Pb5SnS5Te (P3m1); HSE06; calculated widest gap in the density of states around E_F 0.358 eV; calculated energy of the lowest unoccupied state relative to the highest occupied state 0.358 eV
LaY2ScIn4(11-20) surface (R-3m), 13.1 Å thin film; PBEsol; surface energy γ 0.97 J/m2